Relaxed structures from a DFT study of the recoil ejection of SiH from the surface of initially bare Si(111), with adatoms and rest atoms (2×2), then modified (added H: 1.3 per nm²)

They can include metastable forms, forms that only their symmetry keeps from distorting, and reference structures, such as a clean host or a free molecule. Many lattices were held, and may come from another functional. Learned potentials proposed many of the starting structures, and made any amorphous part.

A slab (14 H and 75 Si atoms, net moment 2 μB), relaxed in r2SCAN with the first 36 atoms held:
89
Lattice="13.3149 0 0 -6.6574 11.531 0 0 0 24.1" pbc="T T F"
H 2.221 0.004 2
H 8.894 0.004 2.002
H 5.542 1.939 2.002
H 12.199 1.91 2.002
H 2.236 3.848 2.002
H 8.879 3.847 2
H -1.115 5.782 2.002
H 5.541 5.754 2.002
H -4.421 7.691 2.002
H 2.221 7.691 2
H -1.116 9.598 2.002
H 5.543 9.626 2.002
Si 2.219 0 3.497
Si 8.877 0 3.497
Si -1.11 1.922 3.497
Si 5.548 1.922 3.497
Si 2.219 3.844 3.497
Si 8.877 3.844 3.497
Si -1.11 5.766 3.497
Si 5.548 5.766 3.497
Si -4.438 7.687 3.497
Si 2.219 7.687 3.497
Si -1.11 9.609 3.497
Si 5.548 9.609 3.497
Si 0 0 4.282
Si 6.657 0 4.282
Si 3.329 1.922 4.282
Si 9.986 1.922 4.282
Si 0 3.844 4.282
Si 6.657 3.844 4.282
Si -3.329 5.766 4.282
Si 3.329 5.766 4.282
Si 0 7.687 4.282
Si 6.657 7.687 4.282
Si -3.329 9.609 4.282
Si 3.329 9.609 4.282
Si 0.058 0 6.621
Si 3.306 1.879 6.623
Si 9.959 1.971 6.621
Si 6.708 3.847 6.623
Si 9.959 5.721 6.623
Si 3.294 5.823 6.628
Si 0.065 7.684 6.628
Si 3.295 9.551 6.626
Si -3.352 9.654 6.623
Si 0.007 3.855 6.663
Si 6.646 7.687 6.662
Si 0.006 11.52 6.663
Si 4.434 3.854 7.116
Si -2.211 7.686 7.116
Si 4.436 11.525 7.093
Si 4.455 0.001 7.49
Si 1.104 1.937 7.486
Si 7.757 1.909 7.484
Si -2.202 3.845 7.486
Si 1.105 5.757 7.529
Si 7.76 5.78 7.49
Si 4.447 7.687 7.523
Si 1.104 9.615 7.523
Si 7.762 9.594 7.485
Si 4.431 3.849 9.384
Si -2.213 7.683 9.383
Si 4.434 11.518 9.362
Si 1.12 1.92 9.881
Si 7.775 1.92 9.879
Si 11.088 3.852 9.88
Si 7.76 5.755 9.886
Si 1.182 5.886 9.934
Si 4.293 7.684 9.928
Si 1.181 9.481 9.928
Si 7.762 9.615 9.88
Si -2.226 11.521 9.887
Si 12.129 1.789 10.497
Si 5.472 2.05 10.518
Si 2.351 3.873 10.51
Si 5.45 5.665 10.506
Si -1.148 5.893 10.507
Si -4.29 7.684 10.518
Si -1.148 9.473 10.506
Si 5.452 9.704 10.492
Si 2.352 11.494 10.488
Si 8.875 3.839 10.622
Si -4.442 11.528 10.623
Si 2.22 7.686 11.025
Si 4.431 3.856 11.904
Si -2.205 7.684 11.902
Si 4.433 11.519 11.867
H 8.877 3.838 12.114
H -4.445 11.528 12.115
